{"compound": "cubic SnP", "method": "GGA-PBEsol", "lattice parameter a [Å]": 5.513, "density ρ [g/cm3]": 5.933, "average nearest-neighbor distance ⟨dNN⟩ [Å]": 2.757, "average nearest-neighbor distance around P (CN = 6) [Å]": 2.757, "measured": "a = 5.536 Å (NaCl type, high-pressure phase quenched to ambient, powder X-ray diffraction), density 5.86 g/cm³ (NaCl type, high-pressure phase quenched to ambient, powder X-ray diffraction)"}
{"compound": "C40 TaSi2", "system": "point defect Ga_{Si}, 16.7% Ga-doped", "method": "GGA-PBEsol", "lattice parameter a [Å]": 4.784, "c-axis lattice parameter [Å]": 6.621, "avg. dopant–NN distance (14 neighbors) [Å]": 2.860, "relative variation of the volume per atom [%]": 1.860}
{"compound": "zircon-type YVO4", "system": "point defect Hf_{V}, site fraction 1/6", "method": "GGA-PBEsol", "lattice parameter a [Å]": 7.128, "c-axis lattice parameter [Å]": 6.350, "avg. dopant–NN distance (4 neighbors) [Å]": 1.927, "relative variation of the volume per atom [%]": 2.713}
{"compound": "WP", "system": "(100) film, about 11 Å thick, with N for the outermost P", "method": "LDA", "average nearest-neighbor distance ⟨dNN⟩ [Å]": 2.264, "vertical height h between the lowest and highest atoms [Å]": 10.48, "first-neighbor distance from a substitutional site to the film's host atoms [Å]": 1.927}
{"compound": "trigonal ordered Cd0.5Zn0.5S0.5Se0.5", "space_group": "P3m1", "system": "point defect V_{Cd}^0, vs. pure elements, 36 atoms/cell", "method": "rSCAN", "remark": "doubtful: it includes the strain energy of another functional's geometry", "energy of formation [eV]": 3.98}
{"compound": "trigonal GeBi2Sb2Te7", "space_group": "P-3m1", "system": "point defect I_{Te} (next to 3 Ge and 3 Sb), site fraction 1/21", "method": "rev-vdW-DF2", "lattice parameter a [Å]": 4.390, "c-axis lattice parameter [Å]": 23.66, "avg. dopant–NN distance (6 neighbors) [Å]": 3.262, "relative variation of the volume per atom [%]": 1.214}
{"compound": "Hf2CSn MAX phase", "space_group": "P63/mmc", "system": "neutral C vacancy, 32-atom cell", "method": "r²SCAN", "remark": "doubtful", "density of states within about 0.4 eV of the Fermi energy [states/eV per atom]": 0.372}
{"compound": "(001) CrB-type CaSi surface", "space_group": "Cmcm", "system": "7.7 Å thick layer", "method": "PET-OMat-S (machine-learned potential)", "specific surface energy [J m-2]": 0.84}
{"compound": "tetragonal YAlF6", "space_group": "P4/mmm", "method": "MS2", "remark": "doubtful: it includes the strain energy of another functional's geometry", "alloy formation enthalpy from the Pm-3m parent compounds YF3 and AlF3 [meV per atom]": 64.26}
{"compound": "ZrMo3Te8", "space_group": "Pm", "system": "Fe substituting for Mo (site 2 of 3), 1 in 6", "method": "rVV10", "lattice parameter a [Å]": 6.617, "b [Å]": 3.640, "c-axis lattice parameter [Å]": 13.57, "avg. dopant–NN distance (8 neighbors) [Å]": 2.828, "relative variation of the volume per atom [%]": -0.124}
{"compound": "Si", "space_group": "Ia-3", "system": "(110) surface, 4.7 Å film, hydrogen-capped", "method": "WC", "calculated minimum vertical band gap [eV]": 2.104, "measured": "bulk Si (BC8, Ia-3): band gap 0.03 eV (direct)"}
{"compound": "(11-20) trigonal SrMg2Bi2 surface", "space_group": "P-3m1", "system": "4.8 Å thick layer", "method": "PET-OMAD-S (machine-learned potential)", "specific surface energy [J m-2]": 0.50}
{"compound": "(11-20) rhombohedral ordered Ga0.8Al0.2P0.4As0.6 surface", "space_group": "R3m", "system": "7.8 Å thick layer", "method": "HSE06", "calculated band gap Eg [eV]": 1.70}
{"compound": "Al3GaAs4", "space_group": "P-43m", "system": "In substituting for Ga, 1 in 4", "method": "PET-MAD-S 1.6+D3(BJ) (machine-learned potential)", "substitutional energy [eV]": 0.21}
{"compound": "(010) orthorhombic TiSiO4 surface", "space_group": "Cmmm", "system": "9.5 Å thick layer", "method": "LDA", "calculated minimum vertical band gap [eV]": 0.442}
{"compound": "trigonal ordered InSe0.5S0.5", "space_group": "P3m1", "system": "sheet, 2 monolayers", "method": "PBEsol+D3(BJ)", "valence band maximum below the vacuum level [eV]": 5.83}
{"compound": "Na2HgSn", "space_group": "F-43m", "system": "Au substituting for Hg, 1 in 8", "method": "GGA-PBEsol", "density of states within about 0.4 eV of the Fermi energy [states/eV per atom]": 0.167}
{"compound": "monoclinic In5GaSe5S", "space_group": "Cm", "system": "sheet, 1L", "method": "PBE+D3(BJ)", "average nearest-neighbor distance ⟨dNN⟩ [Å]": 2.580, "vertical height h between the lowest and highest atoms [Å]": 5.492, "lattice parameter a [Å]": 3.949, "b [Å]": 20.50}
{"compound": "Sb2S3", "system": "sheet", "method": "GGA-PBEsol", "formation energy per atom [eV per atom]": -0.25}
{"compound": "(11-20) rhombohedral ordered Ga0.5Al0.5Sb surface", "space_group": "R3m", "system": "4.4 Å thick layer", "method": "LDA", "remark": "doubtful: it includes the strain energy of another functional's geometry", "specific surface energy [J m-2]": 0.57}
{"compound": "(100) monoclinic TiNbGe2Si2 surface", "space_group": "C2", "system": "6.5 Å thick layer", "method": "GGA-PBEsol", "density of states within about 0.2 eV of the Fermi energy [states/eV per atom]": 0.573}
{"compound": "Ru", "space_group": "Fm-3m", "method": "r²SCAN", "density of states within about 0.4 eV of the Fermi energy [states/eV per atom]": 1.082}
{"compound": "hexagonal La5Pb3Cl", "space_group": "P6_3/mcm", "system": "point defect V_{Cl}^0, supercell size: 36 atoms", "method": "GGA-PBEsol", "mean outward displacement of first-shell atoms from the defect site [Å]": -0.063, "largest host-atom relaxation distance [Å]": 0.073}
{"compound": "(100) orthorhombic ZrNiSi2 surface", "space_group": "Pmn2_1", "system": "7.7 Å thick layer", "method": "GGA-PBE", "density of states within about 0.2 eV of the Fermi energy [states/eV per atom]": 0.354}